[r²SCAN] tetragonal HfCuGe2 (space group No. 129), (112) face, top layer Ge, then Hf2Cu2Ge2: Δz of surface Ge (positive away from the slab center) = 0.13 Å